Simulation summary

Task: estimate the r2SCAN+D4 result for Sr2LiO2Br (R-3m) (remark: doubtful).
Answer: hole mass (harmonic mean over directions) 3.632 m_e

Task: estimate the r2SCAN+D3(BJ) result for CaS2O6 (R3) (remark: doubtful).
Answer: hole mass (harmonic mean over directions) 2.619 m_e

Task: estimate the AK13 result for SnSi5 (Imm2).
Answer: hole mass (harmonic mean over directions) 0.244 m_e

Task: estimate the HSE06 result for TaNb5N10 (Cm).
Answer: hole mass (harmonic mean over directions) 0.553 m_e, highest zone-centre vibration of the computed cell 871.1 cm⁻¹ and energy of mixing from Ta3N5 and Nb3N5 in the Cmcm structure 1.525 meV/atom

Task: estimate the SCAN result for NaZnP (P63/mmc).
Answer: hole mass (harmonic mean over directions) 0.235 m_e

Task: estimate the OFR2 result for CaSnBr4 (C2/m).
Answer: hole mass (harmonic mean over directions) 0.786 m_e

Task: estimate the PBEsol+SOC result for LiSc2O3H (Immm).
Answer: hole mass (harmonic mean over directions) 0.681 m_e

Task: estimate the r2SCAN+rVV10 result for NiGeO3 (R-3) (remark: doubtful).
Answer: hole mass (harmonic mean over directions) 4.254 m_e

Task: estimate the BLYP result for YZnAsO (R-3m).
Answer: hole mass (harmonic mean over directions) 0.322 m_e

Task: estimate the PBEsol result for LiScPtSi (F-43m).
Answer: hole mass (harmonic mean over directions) 0.368 m_e, shear modulus (Hill average) 69.89 GPa, Young's modulus (Hill average) 178.8 GPa, elastic constant C11 191.5 GPa and elastic constant C12 106.5 GPa

Task: estimate the r²SCAN result for MgZn4SSe4 (I-4m2).
Answer: hole mass (harmonic mean over directions) 0.365 m_e

Task: estimate the BLYP+D3 result for InAl4N5 (Imm2).
Answer: hole mass (harmonic mean over directions) 1.124 m_e